DFT results

Q: What does PBEsol + Boltzmann transport with a constant mean free path give for SrAg2Ge2 [I4/mmm] (r2SCAN structure) (remark: not checked against measurements)?
A: The three-axis average of the transverse orbital MR at a field-mean free path product of 100 T nm is 0.80 %, the three-axis average of the transverse orbital MR at a field-mean free path product of 1000 T nm is 24 %, the three-axis-averaged longitudinal orbital magnetoresistance at Bλ = 100 T·nm is 0.29 % and the three-axis-averaged longitudinal orbital magnetoresistance at Bλ = 1000 T·nm is 10 %.

Task: estimate the DFT-HSE06 result for Ti on In's site next to a vacancy of In in bixbyite In2O3 [Ia-3] (charge -1, spin 1/2, on the In site with 6 O at a mean 2.18 Å and the In site with 6 O at a mean 2.19 Å, about C1 symmetry, nucleus: In with 6 O at 2.10 to 2.27 Å, 2.27 Å from the atom with the most spin) (remark: this charge is never the stable one).
Answer: ¹¹⁵In nuclear quadrupole coupling constant -105 MHz, η 0.46, net spin within the atom's Voronoi cell -0.006 electrons, s-orbital spin population in the atom's PAW sphere -0.005 electrons, spin-up minus spin-down p occupation in the atom's PAW sphere -0.005 electrons and N_d↑ − N_d↓ in the atom's PAW sphere 0.001 electrons

Q: What does DFT-HSE06 give for C on N's site next to interstitial O in beta-Si3N4 [P63/m] (charge 0, spin 1/2, on the N site with 3 Si at a mean 1.74 Å, about Cs symmetry, nucleus: Si with 3 N at 1.72 to 1.73 Å and 1 C at 1.89 Å, 2.54 Å from the atom with the most spin, mean of 2 alike) (remark: the isotropic part lacks core polarization)?
A: The eigenvalue of A(²⁹Si) closest to zero is -102 MHz, the ²⁹Si hyperfine parameter A_2 (principal values ordered by magnitude) is -103 MHz and the ²⁹Si principal hyperfine coupling constant of largest magnitude is -134 MHz.

Q: What does PBEsol + defect scattering theory give for a Zr monovacancy (V_Zr) in ZrSi (zirconium monosilicide) [Cmcm, no. 63] (remark: not checked against measurements)?
A: The orientationally averaged specific residual resistivity (dilute limit) is 52.4 μΩ cm per at.%.